gas-phase dissociative ionization e⁻ + GeMe3(OAc) → GeMe2(OAc)⁺ + CH3 + 2 e⁻ by PBE0-D3(BJ)//ωB97X-D3(BJ) (remark: not checked against measurements) → thermochemical threshold energy at 0 K 9.04 eV
reaction RuCp2* → Ru(Cp)* + (Cp)* on Al-terminated RuAl(100) by harmonic transition-state theory on RPBE//rev-vdW-DF2 (remark: the saddle is mainly another motion than the bond's breaking) → log10 of the backward rate constant in s⁻¹ (300 °C, per site at unit coverages) -19.2, log10 of the reaction probability per collision from the gas (300 °C) -22.7
hexafluorobutadiene adsorbed on Si(100)-(2×1), with one H on each dimer atom, coverage 0.85 per nm², intact by HSE06-D3//r2SCAN+rVV10 (remark: not checked against measurements; at best metastable, as a reacted form is lower in r2SCAN+rVV10) → adsorption energy (negative if bound) -0.30 eV
beta-SiC, Al_{Si}, [defect] = 1×10²⁰ cm⁻³, q = -1, ignoring scattering from mobile carriers by r2SCAN + T-matrix and Boltzmann transport (remark: this method missed its lab check on dopants that give free carriers) → mean phonon-defect scattering rate from the mass change alone (2 THz) 0.00010 ns⁻¹, mean phonon-defect scattering rate from the mass change alone (3 THz) 0.00055 ns⁻¹, mean phonon-defect scattering rate from the mass change alone (4 THz) 0.0019 ns⁻¹, mean phonon-defect scattering rate from the mass change alone (6 THz) 0.013 ns⁻¹, mean phonon-defect scattering rate from the mass change alone (8 THz) 0.075 ns⁻¹, mean phonon-defect scattering rate from the mass change alone (12 THz) 0.39 ns⁻¹